Computed values

Calculations on aluminium bromide (AlBr3) (P2_1/c) with r2SCAN+rVV10 shifted to the HSE06 gap yield a direct absorption onset at α = 1 μm⁻¹ of 5.33 eV, a calculated absorption onset relative to the band gap of 0.12 eV, a direct absorption onset at α = 10 μm⁻¹ of 6.05 eV, a direct optical absorption coefficient α at λ = 589 nm of 0.00 per μm and an ideal solar cell efficiency for a 0.5 μm thick absorber with direct absorption only of 0.0 %.

With r2SCAN+rVV10 shifted to the HSE06 gap, we obtain for C16H12O2S (P-1) a direct absorption onset at α = 1 μm⁻¹ of 3.56 eV, a calculated absorption onset relative to the band gap of 0.12 eV, a direct absorption onset at α = 10 μm⁻¹ of 3.56 eV, a direct optical absorption coefficient α at λ = 589 nm of 0.00 per μm and an ideal solar cell efficiency for a 0.5 μm thick absorber with direct absorption only of 1.0 %.

With r2SCAN shifted to the HSE06 gap, we obtain for Na3AsO3S (R3c) a direct absorption onset at α = 1 μm⁻¹ of 5.11 eV, a calculated absorption onset relative to the band gap of 0.36 eV, a direct absorption onset at α = 10 μm⁻¹ of 5.74 eV, a direct optical absorption coefficient α at λ = 589 nm of 0.00 per μm and an ideal solar cell efficiency for a 0.5 μm thick absorber with direct absorption only of 0.0 %.

With r2SCAN+rVV10 shifted to the HSE06 gap, we obtain for Cs2BeSe2 (Cmmm) a direct absorption onset at α = 1 μm⁻¹ of 4.22 eV, a calculated absorption onset relative to the band gap of 0.55 eV, a direct absorption onset at α = 10 μm⁻¹ of 4.46 eV, a direct optical absorption coefficient α at λ = 589 nm of 0.00 per μm and an ideal solar cell efficiency for a 0.5 μm thick absorber with direct absorption only of 0.0 %.

Calculations on BaCu2F8 (C2) with r2SCAN shifted to the HSE06 gap yield a direct absorption onset at α = 1 μm⁻¹ of 3.76 eV, a calculated absorption onset relative to the band gap of 0.01 eV, a direct absorption onset at α = 10 μm⁻¹ of 3.76 eV, a direct optical absorption coefficient α at λ = 589 nm of 0.00 per μm and an ideal solar cell efficiency for a 0.5 μm thick absorber with direct absorption only of 0.4 %.

Calculations on lithium titanyl arsenate (LiTiO(AsO4)) (Pnma) with r2SCAN shifted to the HSE06 gap yield a direct absorption onset at α = 1 μm⁻¹ of 5.44 eV, a calculated absorption onset relative to the band gap of 0.23 eV, a direct absorption onset at α = 10 μm⁻¹ of 6.03 eV, a direct optical absorption coefficient α at λ = 589 nm of 0.00 per μm and an ideal solar cell efficiency for a 0.5 μm thick absorber with direct absorption only of 0.0 %.

With r2SCAN shifted to the HSE06 gap, we obtain for RbAlSiO4 (Pna2_1) a direct absorption onset at α = 1 μm⁻¹ of 7.65 eV, a calculated absorption onset relative to the band gap of 1.40 eV, a direct absorption onset at α = 10 μm⁻¹ of 8.14 eV, a direct optical absorption coefficient α at λ = 589 nm of 0.00 per μm and an ideal solar cell efficiency for a 0.5 μm thick absorber with direct absorption only of 0.0 %.

Calculations on PbMg3Cl8 (R-3m) with r2SCAN+rVV10 shifted to the HSE06 gap yield a direct absorption onset at α = 1 μm⁻¹ of 5.32 eV, a calculated absorption onset relative to the band gap of 0.51 eV, a direct absorption onset at α = 10 μm⁻¹ of 5.42 eV, a direct optical absorption coefficient α at λ = 589 nm of 0.00 per μm and an ideal solar cell efficiency for a 0.5 μm thick absorber with direct absorption only of 0.0 %.

With r2SCAN+U shifted to the HSE06 gap, we obtain for MgMn4O8 (C2/m) a direct absorption onset at α = 1 μm⁻¹ of 2.89 eV, a calculated absorption onset relative to the band gap of 0.33 eV, a direct absorption onset at α = 10 μm⁻¹ of 3.46 eV, a direct optical absorption coefficient α at λ = 589 nm of 0.00 per μm and an ideal solar cell efficiency for a 0.5 μm thick absorber with direct absorption only of 5.0 %.

With r2SCAN+rVV10 shifted to the HSE06 gap, we obtain for C18H12Lu2O14 (P-1) a direct absorption onset at α = 1 μm⁻¹ of 4.37 eV, a calculated absorption onset relative to the band gap of 0.05 eV, a direct absorption onset at α = 10 μm⁻¹ of 4.74 eV, a direct optical absorption coefficient α at λ = 589 nm of 0.00 per μm and an ideal solar cell efficiency for a 0.5 μm thick absorber with direct absorption only of 0.0 %.

Calculations on Cs2InV2F7 (I4/mmm) with r2SCAN+U shifted to the HSE06 gap yield a direct absorption onset at α = 1 μm⁻¹ of 3.91 eV, a calculated absorption onset relative to the band gap of 1.04 eV, a direct absorption onset at α = 10 μm⁻¹ of 4.97 eV, a direct optical absorption coefficient α at λ = 589 nm of 0.00 per μm and an ideal solar cell efficiency for a 0.5 μm thick absorber with direct absorption only of 2.2 %.

With r2SCAN shifted to the HSE06 gap+SOC, we obtain for NaPbClF2 (Cmcm) a direct absorption onset at α = 1 μm⁻¹ of 5.20 eV, a calculated absorption onset relative to the band gap of 0.36 eV, a direct absorption onset at α = 10 μm⁻¹ of 5.25 eV, a direct optical absorption coefficient α at λ = 589 nm of 0.00 per μm and an ideal solar cell efficiency for a 0.5 μm thick absorber with direct absorption only of 0.0 %.

Calculations on MnHfO4 (P2/c) with r2SCAN+U shifted to the HSE06 gap yield a direct absorption onset at α = 1 μm⁻¹ of 3.49 eV, a calculated absorption onset relative to the band gap of 0.32 eV, a direct absorption onset at α = 10 μm⁻¹ of 3.80 eV, a direct optical absorption coefficient α at λ = 589 nm of 0.00 per μm and an ideal solar cell efficiency for a 0.5 μm thick absorber with direct absorption only of 1.2 %.

With r2SCAN+rVV10 shifted to the HSE06 gap, we obtain for C19H30I2N5Rh (P1) a direct absorption onset at α = 1 μm⁻¹ of 4.39 eV, a calculated absorption onset relative to the band gap of 0.01 eV, a direct absorption onset at α = 10 μm⁻¹ of 4.87 eV, a direct optical absorption coefficient α at λ = 589 nm of 0.00 per μm and an ideal solar cell efficiency for a 0.5 μm thick absorber with direct absorption only of 0.0 %.

With r2SCAN shifted to the HSE06 gap, we obtain for SrBi2O6 (P-31m) a direct absorption onset at α = 1 μm⁻¹ of 3.02 eV, a calculated absorption onset relative to the band gap of 0.25 eV, a direct absorption onset at α = 10 μm⁻¹ of 3.60 eV, a direct optical absorption coefficient α at λ = 589 nm of 0.00 per μm and an ideal solar cell efficiency for a 0.5 μm thick absorber with direct absorption only of 4.2 %.

With r2SCAN shifted to the HSE06 gap, we obtain for Ba2TiO3(TeO3) (R3) a direct absorption onset at α = 1 μm⁻¹ of 3.94 eV, a calculated absorption onset relative to the band gap of 0.36 eV, a direct absorption onset at α = 10 μm⁻¹ of 4.15 eV, a direct optical absorption coefficient α at λ = 589 nm of 0.00 per μm and an ideal solar cell efficiency for a 0.5 μm thick absorber with direct absorption only of 0.0 %.

With r2SCAN shifted to the HSE06 gap+SOC, we obtain for NaTlIBr (R3m) a direct absorption onset at α = 1 μm⁻¹ of 3.50 eV, a calculated absorption onset relative to the band gap of 0.55 eV, a direct absorption onset at α = 10 μm⁻¹ of 3.75 eV, a direct optical absorption coefficient α at λ = 589 nm of 0.00 per μm and an ideal solar cell efficiency for a 0.5 μm thick absorber with direct absorption only of 1.0 %.

Calculations on NH4In(C2O4)2·2H2O (P6_222) with r2SCAN+rVV10 shifted to the HSE06 gap yield a direct absorption onset at α = 1 μm⁻¹ of 5.81 eV, a calculated absorption onset relative to the band gap of 0.47 eV, a direct absorption onset at α = 10 μm⁻¹ of 6.20 eV, a direct optical absorption coefficient α at λ = 589 nm of 0.00 per μm and an ideal solar cell efficiency for a 0.5 μm thick absorber with direct absorption only of 0.0 %.

With r2SCAN+rVV10 shifted to the HSE06 gap, we obtain for C7H2Br2FN (P21/c) a direct absorption onset at α = 1 μm⁻¹ of 4.16 eV, a calculated absorption onset relative to the band gap of 0.01 eV, a direct absorption onset at α = 10 μm⁻¹ of 4.36 eV, a direct optical absorption coefficient α at λ = 589 nm of 0.00 per μm and an ideal solar cell efficiency for a 0.5 μm thick absorber with direct absorption only of 0.0 %.

Calculations on C8H4FNO2 (P21/c) with r2SCAN+rVV10 shifted to the HSE06 gap yield a direct absorption onset at α = 1 μm⁻¹ of 2.85 eV, a calculated absorption onset relative to the band gap of 0.04 eV, a direct absorption onset at α = 10 μm⁻¹ of 3.01 eV, a direct optical absorption coefficient α at λ = 589 nm of 0.00 per μm and an ideal solar cell efficiency for a 0.5 μm thick absorber with direct absorption only of 6.1 %.

With r2SCAN shifted to the HSE06 gap, we obtain for Sm5O4(SeO3)2Cl3 (C2/m) (remark: 4f levels left out) a direct absorption onset at α = 1 μm⁻¹ of 5.61 eV, a calculated absorption onset relative to the band gap of 0.29 eV, a direct absorption onset at α = 10 μm⁻¹ of 5.93 eV, a direct optical absorption coefficient α at λ = 589 nm of 0.00 per μm and an ideal solar cell efficiency for a 0.5 μm thick absorber with direct absorption only of 0.0 %.

With r2SCAN+rVV10 shifted to the HSE06 gap, we obtain for C11H11ClN2O3 (P-1) a direct absorption onset at α = 1 μm⁻¹ of 3.85 eV, a calculated absorption onset relative to the band gap of 0.04 eV, a direct absorption onset at α = 10 μm⁻¹ of 3.91 eV, a direct optical absorption coefficient α at λ = 589 nm of 0.00 per μm and an ideal solar cell efficiency for a 0.5 μm thick absorber with direct absorption only of 0.2 %.

With r2SCAN+U shifted to the HSE06 gap, we obtain for CaNiAs2O7 (P21/c) a direct absorption onset at α = 1 μm⁻¹ of 5.09 eV, a calculated absorption onset relative to the band gap of 0.31 eV, a direct absorption onset at α = 10 μm⁻¹ of 5.70 eV, a direct optical absorption coefficient α at λ = 589 nm of 0.00 per μm and an ideal solar cell efficiency for a 0.5 μm thick absorber with direct absorption only of 0.0 %.

Calculations on NaAlAsH (P63mc) with r2SCAN shifted to the HSE06 gap yield a direct absorption onset at α = 1 μm⁻¹ of 3.39 eV, a calculated absorption onset relative to the band gap of 0.60 eV, a direct absorption onset at α = 10 μm⁻¹ of 3.73 eV, a direct optical absorption coefficient α at λ = 589 nm of 0.00 per μm and an ideal solar cell efficiency for a 0.5 μm thick absorber with direct absorption only of 1.4 %.